Formula & Space group & System & Theory & Remark & Result \\
\hline
the gas-phase reaction BH3(PMe3) → BH3 + PMe3 & - & - & a collision-limit estimate on PBE0-D3(BJ) & not checked against measurements & log10 of the upper-bound first-order rate constant (s⁻¹) in the high-pressure limit at 200 °C -3.0; log10 of the upper-bound first-order rate constant (s⁻¹) in the high-pressure limit at 300 °C 0.5; log10 of the upper-bound first-order rate constant (s⁻¹) in the high-pressure limit at 400 °C 3.0 \\
clean Ru(0001) & - & bis(ethylcyclopentadienyl)ruthenium adsorbed on a full inhibitor layer of 1,2,4-triazole (bound by triazole → C2H3N3*; 3.8 per nm²), less one molecule per cell,, 1.57 nm² cell, gas at 10 Pa & transition-state theory on r2SCAN+rVV10 & not checked against measurements; with estimated vibrations & log10 of the equilibrium site occupancy (fraction of sites) by the intact molecule at 250 °C, neglecting reactions -4.9 \\
vacant Ga site holding 2 added H near the interface between amorphous SiO2 and the amorphous InGaZnO4 beneath it & - & 2.6 Å into the amorphous InGaZnO4 from interface 1 & TASK & one site in one model; one charge is only metastable; the glass itself may hold the carrier; includes a wider rearrangement of the stack; an unsure charge correction; the same calculation in HSE06 missed its lab check & +4/+1 trap level above the valence band edge of amorphous InGaZnO4 -0.35 eV \\
Al3Li & Pm-3m & jump of one host Al atom into a neighboring Al vacancy, 2.83 Å jump with fractional vector 0, 0.5, 0.5 & PBEsol + a wind-force scattering model & the same calculation in r2SCAN missed its lab check & K (= Z*w·ρ, j ∥ jump direction, negative along the electron flow) -126 μΩ-cm \\
gas-phase electron-impact dissociative ionization CuCl(OH2) + e⁻ → H2O⁺ + CuCl + 2e⁻ & - & - & CCSD(T)//ωB97X-D3(BJ) & not checked against measurements & thermochemical threshold at 0 K 13.83 eV \\
gas-phase reaction WO2I2 → WOI2 + O & - & - & a collision-limit estimate on PBE0-D3(BJ) & not checked against measurements & log10 of the upper-bound first-order rate constant (s⁻¹) in the high-pressure limit at 200 °C -53.9; log10 of the upper-bound first-order rate constant (s⁻¹) in the high-pressure limit at 300 °C -41.4; log10 of the upper-bound first-order rate constant (s⁻¹) in the high-pressure limit at 400 °C -32.6 \\
bare TiN(100) & - & RuO4 adsorbed on a full inhibitor layer of CF3COOH (bound by CF3COOH → C2O2F3* + ½ H2; 5.6 per nm²), 1.78 nm² cell, gas at 10 Pa & transition-state theory on r2SCAN+rVV10 & not checked against measurements; its electronic state is in doubt; with estimated vibrations & log10 of the equilibrium site occupancy (fraction of sites) by the intact molecule at 250 °C, neglecting reactions -9.4 \\
reaction MoOCl4(g) + 4 Zn(C2H5)2(g) → Mo(s) + 4 Zn(C2H5)Cl(g) + 7/2 C2H4(g) + CO(g) + 3 H2(g) & - & - & RPBE//rev-vdW-DF2 & this method missed its lab check, putting depositions too far uphill & reaction energy without zero-point or thermal corrections 1.38 eV; free energy of reaction, ΔGr, at 200 °C and a partial pressure of 1 bar for each gas -3.64 eV; free energy of reaction, ΔGr, at 300 °C and a partial pressure of 1 bar for each gas -4.52 eV; free energy of reaction, ΔGr, at 400 °C and a partial pressure of 1 bar for each gas -5.40 eV \\
dimerized Si(100)-(2×1) surface saturated with one Cl atom per dimer atom & - & reaction AsH3 → AsH2* + H* (opening one of the surface's Si-Si bonds), 1.18 nm² cell, gas at 10 Pa & transition-state theory on HSE06-D3(BJ)//r2SCAN+rVV10 & r2SCAN+rVV10 missed its lab check on sticking probabilities; with estimated vibrations & lg(k/s⁻¹) for the reaction starting from the adsorbed state, 250 °C -7.5 \\
quartz (silica) & P3_221 & nearest-neighbor V_O–Hf_Si pair, net spin 0 μB at charge +2 and 1 μB at charge +1, in a metastable form at charge +1 & HSE06 & it has rearranged away from the named sites; one charge is never the lowest (negative U); an unsure charge correction; one vibration describes it poorly; such values missed their lab check & Huang–Rhys factor on the q = +2 potential energy surface, starting from the q = +1 structure 57; effective mode energy in charge state +2, one-dimensional +2/+1 configuration coordinate 19 meV; Huang–Rhys factor on the q = +1 potential energy surface, starting from the q = +2 structure 100; effective mode energy in charge state +1, one-dimensional +2/+1 configuration coordinate 19 meV; photoluminescence linewidth at 0 K for recombination of a valence-band hole with the defect in charge state +1 0.48 eV \\
amorphous Al2O3 between TiN(001) electrodes with 5.2 more O per nm² & - & O atom (bonded to 3 Al at 1.78 to 1.82 Å; 2.7 Å from the defect's centre; 3.8 Å into the amorphous Al2O3 from the electrode's outer plane) at an O vacancy (3.9 Å into the amorphous Al2O3 from the electrode's outer plane) in a stack & PBEsol ΔSCF on r2SCAN geometries & atoms' shifts narrowly missed their lab check; one small model of the interface; the stack has a lower, rebuilt form; the shift's zero is unsure by a few tenths of an eV & EB(O 1s) − ⟨EB⟩(O 1s in defect-free amorphous Al2O3, 3–5.5 Å from the metal) 0.96 eV; O 1s initial-state BE shift relative to the average for atoms between 3 and 5.5 Å from the metal in pristine amorphous Al2O3 0.88 eV; final-state (screening) contribution to the O 1s binding-energy shift with respect to the mean peak position 3–5.5 Å from the metal in amorphous Al2O3 without the defect 0.08 eV \\
A15 Mo3Os & - & r2SCAN structure & PBEsol & - & G/A (ballistic) across (001) 0.923 ×10¹⁵ S/m²; G/A (ballistic) across (110) 0.973 ×10¹⁵ S/m²; G/A (ballistic) across (111) 0.995 ×10¹⁵ S/m² \\
IGZO (InGaZnO4) & P2/m & point defect Cr_Ga, Ga and Zn ordered in rows, charge 0, spin 3/2, about Cs symmetry, nucleus: Cr with 5 O at 1.90 to 2.04 Å, part of the defect and with the most spin & r2SCAN on HSE06 geometries & - & integrated spin magnetization in the atom's Voronoi volume 2.769 electrons \\
(001) slab in vacuum with 3 cation layers cleaved from bulk θ-Al2O3 (space group C2/m) & - & indexed on a 11.8 × 2.9 × 5.6 Å cell, bare & r2SCAN+rVV10 & not checked against measurements & γ_surf (mean of both faces) 2.3 J/m^2; energy relative to the bulk α (corundum, R-3c) phase 885.6 meV per cation; energy of the crystal that it was cut from relative to the bulk α (corundum, R-3c) phase 76.9 meV per cation; magnitude of the vacuum-level step across the film 0.64 eV \\
Si–O bond cleavage in Si(OH)3-OTi(OH)3 (titanium silicate cluster model) by HF with H3O⁺ in aqueous solution & - & 3 further explicit waters, etchant at 1 mol/L, its parts already together, associative path & PBE0-D3(BJ)/SMD//B3LYP-D4 & this method missed its lab check; includes the metal's uptake of water; the metal may hold too few waters; forms with a further bridge, which can be much lower, were left out & free energy of adduct intermediate IM3 with respect to the isolated reactants at 25 °C 32.4 kJ mol⁻¹; ΔG(TS4) vs. separated reactants (Si-O breaks, H transfer, 25 °C) 42.3 kJ mol⁻¹; ΔG of the product complex vs. separated reactants (25 °C) -0.9 kJ mol⁻¹ \\
C out-diffusion at Si-terminated Mo3Si(110) & - & 1.5 C atoms/nm², from its most stable site up to 2.15 Å deep to that on the surface & rev-vdW-DF2 & not checked against measurements & overall classical barrier height (ZPE excluded) 0.58 eV; ZPE(TS) − ZPE(IS) -0.04 eV; pre-exp. factor (300 °C) 8.6e+12 s⁻¹ \\
rock-salt polymorph of MgO & - & stress-free, space group Fm-3m & HSE06 on r2SCAN+rVV10 geometries & not checked against measurements & calculated energy gap 6.7 eV \\
RuAl (CsCl prototype), Σ5 (310)[001] symmetric tilt GB, Mn on Al site & - & one solute atom per 0.84 nm² & PBEsol & not checked against measurements; the host has moments that may be an artifact & ΔW_sep per solute atom (Rice-Wang), solute at the most stable site of either fracture surface, negative for embrittlement 0.21 eV \\
reaction Rh(hfac)(CO)2(g) + 2 NH3(g) → Rh(s) + CF3CHO(g) + 2 HCN(g) + 3 CO(g) + 1/2 H2(g) + 3 HF(g) & - & hfac: hexafluoroacetylacetonate & ωB97M-V with measured sublimation enthalpies & this method missed its lab check & heat of reaction at 298 K (ΔH) 3.20 eV \\
vapor-phase conversion of SiHCl3 and SiH(CH3)3 into SiH2Cl2 and SiCl(CH3)3 by exchange of ligands & - & - & ωB97M-V//ωB97X-D3(BJ) & - & Eckart tunneling coefficient of the highest-lying transition state at 100 °C 1; Eckart tunneling coefficient of the highest-lying transition state at 200 °C 1; Eckart tunneling coefficient of the highest-lying transition state at 300 °C 1; Eckart tunneling coefficient of the highest-lying transition state at 400 °C 1 \\
amorphous In-Ga-Zn oxide (In:Ga:Zn = 3:1:2) & - & Zn atom (neighbours O at 1.87, 1.97, 1.98 and 2.01 Å; nearest metal Zn at 2.85 Å), defect-free, quenched sample 5 & HSE06 ΔSCF on r2SCAN geometries & not checked against measurements; a learned potential made the glass & Zn 2p XPS binding energy shift vs. the mean over Zn atoms in the defect-free film 0.01 eV \\
4H-silicon carbide & - & point defect Ti_i, net spin 3 μB at charge +1 and 2 μB at charge 0 & r²SCAN & the spin is unsure; this method missed its lab check & (+/0) level relative to the valence band maximum 2.31 eV; (+/0) level's depth below the conduction band minimum 0.30 eV \\
the gas-phase dissociation IrCl(PF3) → Ir(PF3) + Cl & - & - & CCSD(T)//ωB97X-D3(BJ) & not checked against measurements & D_0 3.22 eV \\
elementary step CFCCHC(CF2)O* + * → CF2CCHCCF* + O* on θ-CuAl2(001) with Al termination & - & - & rev-vdW-DF2 & this method missed its lab check & activation energy from the adsorbed reactant 1.16 eV \\
first transition state in the aqueous cleavage of the Si-Si bond of SiH2(SiH3)-SiH3 (a cluster model of silicon) by water (helped by ethylenediamine) & - & 3 further explicit waters, etchant at 1 mol/L, associative path; at this point: Si-O forms and H transfer & B3LYP-D4/C-PCM & - & Si–Si distance to the leaving group 2.341 angstrom; imaginary frequency (absolute value) 95 1/cm; r(Si–O, forming) 2.376 angstrom; angle between the incoming and leaving groups at the reaction center 86 degrees \\
excess fluorine atom in a-TiSi & - & mean over cells & r²SCAN & not checked against measurements; a site's energy may be too low, if the glass itself settled; a most stable site has a host atom moved to another place, and a lower one may have been missed; a learned potential made the glass & zero-point correction to the solution energy at the most stable site (from F2 gas) 0.03 eV \\
amorphous In-Zn oxide (In:Zn = 5:1) & - & In atom (bonded to 5 O; to 6 O without the defect; 2.62 Å from the defect) at an O vacancy holding two H (charge 0; as two H on metals; the missing O was bonded to 4 In and 1 Zn; nearest metals Zn at 1.7 Å, In at 2.4 Å, In at 2.6 Å, In at 2.7 Å and In at 2.7 Å) & r²SCAN & not checked against measurements; a learned potential made the glass; with the core hole its sign may differ & initial-state ΔBE(In 1s) vs. the In mean in the defect-free film 0.16 eV; initial-state In 1s core-level binding energy shift relative to the same atom in the defect-free structure 0.33 eV \\
Co substituting for Si at the asymmetric 61.9° grain boundary (1 -5 5)/(-7 -1 1) (Σ17) in fluorite CoSi2 & - & lowest arrangement found, 1.98 antisite atoms per nm² & LAK + Landauer transport & the same calculation in r2SCAN missed its lab check on pure metals' clean boundaries; includes any change in the boundary's own structure; may depend on the cell's size; without spin, though a magnetic state lies lower; may not be converged & solute-induced increase in specific grain boundary resistance 0.060 fΩ m² \\
nitrogen substituting for oxygen in amorphous indium gallium zinc oxide (In:Ga:Zn = 5:1:3) & - & at an O site originally bonded to Ga at 1.92 Å, Zn at 2.14 Å, In at 2.26 Å, In at 2.28 Å & r²SCAN & a learned potential made the glass; not checked against measurements, and a related check on crystals missed; one site in one model & O vacancy filling energy relative to ½N2 (q = 0 empty, q = -1 filled, EF at the CBM, negative if exothermic) -0.51 eV; O vacancy filling energy relative to ½N2 (q = +2 empty, q = -1 filled, EF at the CBM, negative if exothermic) 0.23 eV \\
nickel monosilicide (NiSi) & Pnma & randomly placed Ni atoms on Si sites, 6.2 per 100 lattice sites, or 12% of the Si sites & PBEsol & many defects may have changed form on relaxing; a cell changed shape, which a film might not allow; not fully relaxed & typical Si–Si NN distance 2.57 angstrom; typical shortest Si–Ni distance for each Si atom 2.26 angstrom; typical Ni–Ni NN distance 2.50 angstrom \\
clean AlN (10-10) facet & - & reaction Zn (adatom) + Al (top layer) → Zn (top layer) + Al (adatom) (an adatom's exchange into the top layer), 1.23 nm² cell & rev-vdW-DF2//r2SCAN+rVV10 & not checked against measurements & reaction energy 1.61 eV \\
monoclinic HfO2 & P21/c & Nb on Hf's site next to a vacancy of O, on the O site with 3 Hf neighbours at a mean 2.08 Å, net spin 1 μB at charge +2 and 0 μB at charge +1 & r²SCAN & the host also self-traps holes; such values missed their lab check & photoluminescence linewidth at 0 K for recombination of a valence-band hole with the defect in charge state +1 0.47 eV \\